{"compound": "AgF", "space_group": "P63/mmc", "system": "(10-10) surface, 5.3 Å film", "method": "r²SCAN+SOC", "remark": "doubtful: this method may have relaxed the cell to another structure than the given one", "EA [eV]": 5.25}
{"compound": "Mg2NF", "space_group": "I41/amd, tetragonal", "system": "(0 0 1)-oriented surface, 5.0 Å film", "method": "hybrid DFT (HSE06)", "EA [eV]": 1.98}
{"compound": "KSnFBr2", "space_group": "P21/m, monoclinic", "system": "two-dimensional crystal, 1 layer", "method": "DFT (LDA)", "EA [eV]": 3.18}
{"compound": "BiSbTe3", "space_group": "Pmn21, orthorhombic", "system": "two-dimensional crystal, 2 layers", "method": "HISS", "EA [eV]": 4.08}
{"compound": "bismuth indium sulfide (Bi3InS6)", "space_group": "P21/m, monoclinic", "system": "(0 1 0)-oriented surface, 8.0 Å film", "method": "DFT (LDA)", "EA [eV]": 4.39}
{"compound": "Ge2Si3", "space_group": "C2/c, monoclinic", "system": "(1 1 0)-oriented surface, 14.0 Å film, hydrogen-capped", "method": "hybrid DFT (HSE06)", "EA [eV]": 3.39}
{"compound": "rubidium thallium cadmium selenide (RbTlCdSe2)", "space_group": "C2/m, monoclinic", "system": "(0 1 0)-oriented surface, 6.6 Å film", "method": "HISS", "EA [eV]": 2.12}
{"compound": "rubidium gold iodide (Rb3AuI2)", "space_group": "I4/mmm, tetragonal", "system": "(1 0 0)-oriented surface, 5.1 Å film", "method": "DFT (PBEsol)", "EA [eV]": 1.80}
{"compound": "NiGeO3", "space_group": "R-3, rhombohedral", "system": "(0001)-oriented surface, 4.5 Å film", "method": "r²SCAN+rVV10", "EA [eV]": 3.53}
{"compound": "LaSeCl", "space_group": "Pnma, orthorhombic", "system": "(1 0 0)-oriented surface, 7.5 Å film", "method": "DFT (LDA)", "EA [eV]": 4.20}
{"compound": "orthorhombic CaTiO3", "space_group": "Pnma, orthorhombic", "system": "(0 0 1)-oriented surface, 8.0 Å film", "method": "DFT (LDA)", "EA [eV]": 4.31}
{"compound": "Ga5NPAs3", "space_group": "Cm", "system": "(010) surface, 3.8 Å film", "method": "DFT (r2SCAN)", "EA [eV]": 3.41}
{"compound": "Lu2S2Te", "space_group": "Immm", "system": "(010) surface, 13.1 Å film", "method": "hybrid DFT (HSE06)", "EA [eV]": 3.21}
{"compound": "Pb2SeTe", "space_group": "P4/nmm, tetragonal", "system": "(1 0 1)-oriented surface, 8.4 Å film", "method": "DFT (LDA)", "EA [eV]": 3.95}
{"compound": "aluminum bismuth selenide (AlBiSe)", "space_group": "P21/m, monoclinic", "system": "two-dimensional crystal, 2 layers", "method": "rVV10", "EA [eV]": 3.81}
{"compound": "MgBe2Te3", "space_group": "Cc", "system": "(010) surface, 12.6 Å film", "method": "hybrid DFT (HSE06)", "EA [eV]": 2.97}
{"compound": "Al2BP3", "system": "(100) film, about 7 Å thick (on the ordered crystal's own axes), with As for the outermost P", "method": "DFT (r2SCAN)", "EA [eV]": 4.64}
{"compound": "Na6OTe2", "space_group": "P-3m1", "system": "(10-10) surface, 5.9 Å film", "method": "HSE12s", "EA [eV]": 3.45}
{"compound": "In3Ga2PSb4", "space_group": "R3m, rhombohedral", "system": "(11-20)-oriented surface, 8.8 Å film", "method": "hybrid DFT (HSE06)", "EA [eV]": 3.74}
{"compound": "ZrGe2O6", "system": "(10-11) film, about 12 Å thick (on the ordered crystal's own axes), with Se for the outermost O", "method": "SOGGA", "EA [eV]": 3.75}
{"compound": "calcium platinum arsenide (CaPtAs)", "space_group": "Pmc21, orthorhombic", "system": "(1 1 0)-oriented surface, 3.9 Å film", "method": "DFT (PBEsol)", "EA [eV]": 2.39}
{"compound": "strontium molybdenum oxide (SrMoO4)", "space_group": "Cmcm, orthorhombic", "system": "(1 0 0)-oriented surface, 3.8 Å film", "method": "DFT (r2SCAN)", "EA [eV]": 2.78}
{"compound": "BiAlO3", "space_group": "Pcca", "system": "(001) surface, 4.9 Å film", "method": "hybrid DFT (HSE06)", "EA [eV]": 2.14}
{"compound": "Ga2PAs", "system": "(110) film, about 10 Å thick", "method": "HISS", "EA [eV]": 4.00}
{"compound": "α-cristobalite SiO2", "system": "(0 0 1)-oriented surface, 7.0 Å film", "method": "r²SCAN+rVV10", "EA [eV]": 4.19, "lab value": "SiO2 (amorphous): electron affinity 0.9 eV (298 K)"}
{"compound": "cesium sodium mercury fluoride (CsNaHgF6)", "space_group": "P312, trigonal", "system": "(11-20)-oriented surface, 11.8 Å film", "method": "DFT (r2SCAN)", "EA [eV]": 7.79}
{"compound": "bismuth antimonide (Bi5Sb7)", "system": "(010)-oriented slab, about 13 Å thick ({11-20} on the underlying hexagonal axes)", "method": "DFT (PBEsol)", "EA [eV]": 4.23}
{"compound": "Ga2SeS", "space_group": "R3m, rhombohedral", "system": "two-dimensional crystal, 1 layer", "method": "HSE06@PBE", "remark": "doubtful", "EA [eV]": 3.25}
{"compound": "HgGa2Po4", "space_group": "I-42m, tetragonal", "system": "(1 0 1)-oriented surface, 5.5 Å film", "method": "DFT (PBEsol)", "EA [eV]": 3.96}
{"compound": "zinc arsenide (ZnAs2)", "space_group": "P21/c, monoclinic", "system": "(0 0 1)-oriented surface, 3.9 Å film", "method": "optB88-vdW", "EA [eV]": 4.59}
{"compound": "Si", "space_group": "C2/m, monoclinic", "system": "(0 0 1)-oriented surface, 12.5 Å film, hydrogen-capped", "method": "r²SCAN+rVV10", "EA [eV]": 3.75}
{"compound": "cesium copper selenide (CsCuSe)", "space_group": "Cmcm, orthorhombic", "system": "(1 0 0)-oriented surface, 5.4 Å film", "method": "DFT (r2SCAN)", "EA [eV]": 0.44}